| compound | space group | system | theory | result |
|---|---|---|---|---|
| Pt₄Zr₄CN | C2/m, #12 | in the unit cell of Hf₄Zr₄CN | PBEsol | avg. NN distance rNN 2.261 Å; average Pt-site bond length (3 nearest neighbors) 2.282 Å |
| RbSbSeTe | R3m, #160 | in the unit cell of KSbSeTe | HSE06 | avg. NN distance rNN 3.043 Å; average Rb-site bond length (6 nearest neighbors) 3.461 Å |
| Ni₂SnSb | P6̄m2, #187 | (112̄0) biaxial strain, ε∥ = +2.25%, ε⊥ = 0 | r2SCAN | avg. NN distance rNN 2.595 Å; shortest Sb–X distance (X in the first shell) 2.626 Å; d_max from Sb to its first coordination shell 2.638 Å |
| PF₃ | Ama2, #40 | (100) biaxial strain, ε∥ = +1.5%, ε⊥ = 0 | HSE06+D3 | avg. NN distance rNN 1.576 Å; shortest P–X distance (X in the first shell) 1.575 Å; d_max from P to its first coordination shell 1.578 Å |
| B2 NiMn | Pm3̄m, #221 | (001) biaxial strain, ε∥ = +1%, ε⊥ = 0 | PBEsol | avg. NN distance rNN 2.502 Å; shortest Ni–X distance (X in the first shell) 2.502 Å; d_max from Ni to its first coordination shell 2.502 Å |
| TiMnIrPt | Pmmm, #47 | in the unit cell of TiMnCoPt | PBEsol | avg. NN distance rNN 2.604 Å; average Ir-site bond length (12 nearest neighbors) 2.643 Å |
| CdGeAs₂ | Amm2, #38 | in the unit cell of CdSiAs₂ | r2SCAN | avg. NN distance rNN 2.453 Å; average Ge-site bond length (4 nearest neighbors) 2.477 Å |
| Sr₃CdPtO₆ | C2/c, #15 | in the unit cell of Sr₃CuPtO₆ | PBEsol | avg. NN distance rNN 2.175 Å; average Cd-site bond length (4 nearest neighbors) 2.309 Å |
| Ta₂Sn₃Te₁₀ | P3̄m1, #164 | (0001) biaxial strain, ε∥ = +3%, ε⊥ = 0 | r2SCAN+D3(BJ) | avg. NN distance rNN 2.913 Å; shortest Te–X distance (X in the first shell) 2.868 Å; d_max from Te to its first coordination shell 2.946 Å |
| CrMoO₆ | P4/mmm, #123 | in the unit cell of WMoO₆ | r2SCAN | avg. NN distance rNN 1.894 Å; average Cr-site bond length (6 nearest neighbors) 1.894 Å |
| In2S2Te | R3m | -2.25% uniaxial strain along [0001], other dimensions held | r2SCAN+D3(BJ) | avg. NN distance rNN 2.708 Å; shortest Te–X distance (X in the first shell) 2.815 Å; d_max from Te to its first coordination shell 2.815 Å |
| θ-Al₂Cu | I4/mcm, #140 | ε = -2.25% along [100], all other strain components zero | r2SCAN | avg. NN distance rNN 2.488 Å; shortest Cu–X distance (X in the first shell) 2.406 Å; d_max from Cu to its first coordination shell 2.534 Å |
| SbScSeTe2 | R3m | on the lattice of SbGaSeTe2 | r2SCAN+D3(BJ) | avg. NN distance rNN 2.859 Å; average Sc-site bond length (6 nearest neighbors) 2.829 Å |
| Cs₂KGaF₆ | Fm3̄m, #225 | ε = +3% along [001], all other strain components zero | HSE06 | avg. NN distance rNN 2.252 Å; shortest Ga–X distance (X in the first shell) 1.916 Å; d_max from Ga to its first coordination shell 1.932 Å |
| WReSeS₃ | - | two-dimensional structure, ε = +2% along the shortest lattice translation, zero transverse strain | r2SCAN | avg. NN distance rNN 2.408 Å; thickness between the outermost atoms 3.220 Å; shortest Re–X distance (X in the first shell) 2.363 Å; d_max from Re to its first coordination shell 2.537 Å |
| Ba₂VO₃ | C2/m, #12 | in the unit cell of Sr₂VO₃ | PBEsol | avg. NN distance rNN 2.328 Å; average Ba-site bond length (6 nearest neighbors) 2.552 Å |
| HfV₂N₂ | Immm, #71 | in the unit cell of HfTi₂N₂ | r2SCAN | avg. NN distance rNN 2.077 Å; average V-site bond length (4 nearest neighbors) 2.060 Å |
| FeNi₅ | Cmmm, #65 | in the unit cell of FePd₅ | PBEsol | avg. NN distance rNN 2.667 Å; average Ni-site bond length (12 nearest neighbors) 2.721 Å |
| SiO₂ | P2₁/c, #14 | (100) biaxial strain, ε∥ = -2.25%, ε⊥ = 0 | PBEsol | avg. NN distance rNN 1.614 Å; shortest Si–X distance (X in the first shell) 1.602 Å; d_max from Si to its first coordination shell 1.628 Å |
| AlGeTe3 | P-31m | on the lattice of InGeTe3 | r2SCAN+rVV10 | avg. NN distance rNN 2.628 Å; average Al-site bond length (6 nearest neighbors) 2.884 Å |
| Sc₅GeTe₄ | I4/m, #87 | +1.5% shear, axes [100] and [001] | r2SCAN | avg. NN distance rNN 2.779 Å; shortest Sc–X distance (X in the first shell) 2.644 Å; d_max from Sc to its first coordination shell 3.130 Å |
| BaW₇O₉ | P4/mmm, #123 | in the unit cell of BaNb₇O₉ | r2SCAN | avg. NN distance rNN 2.135 Å; average distance from the W site to the atoms in its nearest-neighbour shell 2.105 Å |
| MnRu4Pb3 | I4/mmm | +1.6% biaxial strain in the (001) plane, other dimensions held | r2SCAN | avg. NN distance rNN 2.802 Å; shortest Mn–X distance (X in the first shell) 2.817 Å; d_max from Mn to its first coordination shell 2.817 Å |
| Ca2RuSbO6 | C2/m | on the lattice of Ca2RuBiO6 | r2SCAN | avg. NN distance rNN 2.134 Å; average Sb-site bond length (6 nearest neighbors) 2.062 Å |
| C₈H₈I₄ | P2₁/c, #14 | in the unit cell of C₈H₈Br₄ | HSE06+D3 | avg. NN distance rNN 1.337 Å; average distance from the I site to the atoms in its nearest-neighbour shell 2.078 Å |
| Ca₄SiGe₃ | Cm, #8 | in the unit cell of Sr₄SiGe₃ | r2SCAN | avg. NN distance rNN 2.932 Å; average Ca-site bond length (15 nearest neighbors) 3.689 Å |
| CoGe2 | Cmce | +4.5% biaxial strain in the (100) plane, other dimensions held | r2SCAN | avg. NN distance rNN 2.517 Å; shortest Co–X distance (X in the first shell) 2.506 Å; d_max from Co to its first coordination shell 2.541 Å |
| Al₂SSeTe | Cm, #8 | in the unit cell of Ga₂SSeTe | HSE06 | avg. NN distance rNN 2.365 Å; average Al-site bond length (4 nearest neighbors) 2.441 Å |
| Pd₆Se | R3̄m, #166 | in the unit cell of Pd₆Te | r2SCAN | avg. NN distance rNN 2.653 Å; average Se-site bond length (8 nearest neighbors) 2.710 Å |
| Rb₂HgF₆ | Fm3̄m, #225 | in the unit cell of Cs₂HgF₆ | r2SCAN | avg. NN distance rNN 2.346 Å; average Rb-site bond length (12 nearest neighbors) 3.213 Å |
| HfPtSi | P6̄2m, #189 | in the unit cell of TiPtSi | r2SCAN | avg. NN distance rNN 2.498 Å; average Hf-site bond length (15 nearest neighbors) 2.956 Å |
| BaAlO₃ | Pm3̄m, #221 | in the unit cell of BaInO₃ | r2SCAN | avg. NN distance rNN 2.287 Å; average Al-site bond length (6 nearest neighbors) 2.112 Å |